DFT results

DFT (r2SCAN) gives monoclinic Lu2SiGeO7 in Cm (remark: doubtful: two programs disagree under PBEsol) a mean distance from Ge to its 4 nearest neighbours of 1.743 Å.